formula, space group, case, functional, remark, result
Hf0.75Zr0.25O2 in space group Pca2₁ (No. 29), -, "no applied stress, one quasirandom Hf24Zr8O64 supercell, single-domain homogeneous reversal by way of the T phase (P4_2/nmc)", r²SCAN, not checked against measurements, activation barrier for ferroelectric switching 72.5 meV per formula unit; Psp (half the switching charge along c) 52.1 μC/cm2
amorphous InGaZnO4 of low density (5.53 g/cm³), -, "Ga atom (bonded to 4 O; to 5 O without the defect; 2.28 Å from the defect) at an O vacancy (charge +2; the missing O was bonded to 2 Ga and 2 Zn; nearest metals Zn at 2.1 Å, Ga at 2.3 Å, Ga at 2.4 Å, Zn at 2.4 Å and Ga at 2.9 Å)", LAK on r2SCAN geometries, such values missed their lab check; a learned potential made the glass, gallium-71 quadrupolar coupling C_Q 30.8 MHz
gaseous LiMe, -, name: methyllithium, ωB97M-V without VV10//ωB97X-D3(BJ), not checked against measurements, isotropic static electronic polarizability 5.39 Å³
the reaction CH3CH(CH3)NC(CH3)(O)NCH(CH3)CH3* → CH3CH(CH3)NC(CH3)(O)NC(CH3)CH3* + H* on Co(0001), -, -, rev-vdW-DF2, not checked against measurements, "reaction energy E_rxn, non-interacting separate adsorbates -0.26 eV"
"AlN (wurtzite), Zn content 8.33% and Zr content 8.33% of cation sites", -, "(0001) film, εxx = εyy = +2%, single SQS cell (Al40Zn4Zr4N48)", r2SCAN+rVV10, -, "volume/cation 22.27 Å³; c/a ratio 1.529; ū (cell-averaged internal parameter) 0.3922; in-plane film stress, averaged over the two in-plane directions (tensile > 0) 7.7 GPa"
gas-phase reaction CuCl(py) → CuCl + pyridine, -, py: pyridine, a collision-limit estimate on ωB97M(2)//PBE0-D3(BJ), not checked against measurements, log10 of an upper bound on the high-pressure rate constant in s⁻¹ at 200 °C -5.2; log10 of an upper bound on the high-pressure rate constant in s⁻¹ at 300 °C -1.2; log10 of an upper bound on the high-pressure rate constant in s⁻¹ at 400 °C 1.6
"initially bare Cu(110), after adsorbing 11.2 H per nm²", -, 0.72 nm² cell, r2SCAN+rVV10, this method missed its lab check on level shifts, "Φ 5.25 eV; work-function difference, modified minus unmodified surface 0.71 eV"
In-substitutional Na in freestanding ML InSe, -, -, rev-vdW-DF2, such values missed their lab check, (1−/2−) charge transition level above the VBM 1.78 eV; (1−/2−) charge transition level below the CBM -0.32 eV; (-1/-2) charge transition level relative to the vacuum level -4.38 eV
magnesium oxide (MgO), "Fm-3m, No. 225", "lattice O atom given an initial recoil energy, 184-atom simulation box at 0 K, one trajectory at recoil energy 35.7 eV, 6 bonded Mg neighbours, knock-on along [-0.38 0.53 1] at 33° to the direction towards one of them, Mg atom 1.8 Å forward along the recoil axis and 1.1 Å off it", r2SCAN molecular dynamics, -, time at which the potential energy reaches its maximum 62.7 fs; displacement of the primary knock-on atom from its lattice site at maximum potential energy 3.37 angstrom; minimum Mg–Mg pair separation r_min attained in the simulation box 2.12 angstrom; minimum Mg–O distance reached in the cell 1.31 angstrom; minimum O–O pair separation r_min attained in the simulation box 1.27 angstrom
CuAl intermetallic, "C2/m, No. 12", "stoichiometric compound, cell setting with β = 125°", PBEsol + transition-state theory with r2SCAN vibrations, the same calculation in r2SCAN missed its lab check on diffusion in compounds; leaves out a mechanism that could be faster; a lower path may exist, "Ea(Df.u., ∥ b, 300 °C) for net transport of whole formula units, non-tracer 1.74 eV; base-10 logarithm of the formula-unit diffusion coefficient for net, non-tracer transport along [010], in cm²/s, at 100 °C -24.7; base-10 logarithm of the formula-unit diffusion coefficient for net, non-tracer transport along [010], in cm²/s, at 300 °C -16.6; base-10 logarithm of the formula-unit diffusion coefficient for net, non-tracer transport along [010], in cm²/s, at 400 °C -14.3"
a-In-Ga-Zn-O (In:Ga:Zn = 3:1:1) containing an H_i defect, -, "168-atom supercell, sample 1", HSE06, a learned potential made the glass; not checked against measurements; the RPA puts such levels lower in energy, "level depth EC − ε(+1/-1) with each charge at its own most stable site (charge -1 limited to the hydride form) -1.12 eV; +1/-1 transition level depth below the conduction band edge, from the global-minimum site of each charge state -0.66 eV"
the gas-phase reaction SnCl3(OH) → SnCl3 + OH, -, -, ωB97M-V//PBE0-D3(BJ), not checked against measurements, "reaction enthalpy for bond cleavage at 298 K 353.8 kJ mol⁻¹; reaction Gibbs energy, ΔrG, at T = 298 K and p = 1 bar 313 kJ mol⁻¹; reaction Gibbs energy, ΔrG, at T = 500 K and p = 1 bar 284 kJ mol⁻¹; reaction Gibbs energy, ΔrG, at T = 700 K and p = 1 bar 256 kJ mol⁻¹"
6-cation-layer free-standing (001) slab of C2/m θ-Al2O3, -, "2×1 slab with HCl adsorbed on both sides, 2 per 34 Å² on each, indexed to a 11.8 × 2.9 × 5.6 Å cell", r2SCAN+rVV10, not checked against measurements, average bond distance in metal layer 1 counting inward from the surface (mean of top and bottom) 1.882 angstrom; average bond distance in metal layer 2 counting inward from the surface (mean of top and bottom) 1.851 angstrom; average bond distance in metal layer 3 counting inward from the surface (mean of top and bottom) 1.851 angstrom
Cu grown pseudomorphically on Mo(110), -, -, rev-vdW-DF2, the same calculation in r2SCAN+rVV10 missed its lab check on wetting, "formation energy per atom of monolayer 1 relative to the unstrained bulk metal (negative = wetting) -0.25 eV; per-atom energy of added monolayer 2 with the unstrained bulk metal as zero 0.10 eV; per-atom energy of added monolayer 3 with the unstrained bulk metal as zero 0.15 eV; γ(1 ML/substrate) − γ(bare substrate), with μ_metal = E_bulk -0.57 J/m²; first-layer binding energy per atom with respect to isolated gas-phase atoms (positive if bound) 3.85 eV; E_buried − E_overlayer per film atom, for the first monolayer under the top substrate layer 1.11 eV"
H2 adsorbate on the clean (111) surface of iridium, -, "adsorbed as the whole molecule, 0.98 per square nanometre", vdW-DF2, "the same calculation in r2SCAN+rVV10 missed its lab check; at best metastable, as a reacted form is lower in r2SCAN+rVV10", "E_slab+ads − E_slab − E_ads,free -0.05 eV"
abstraction reaction HfI4 + CH3 → HfI3 + CH3I in the gas phase, -, -, PBE0-D3(BJ)//ωB97X-D3(BJ), "the same calculation in ωB97M-V missed its lab check on activation energies; the saddle lies below the separated products; part of the path wasn't followed, so the barrier may be higher; strong spin-orbit coupling is left out", "transition-state enthalpy at 298 K (relative to the separated reactants, doublet path) 41.3 kJ/mol"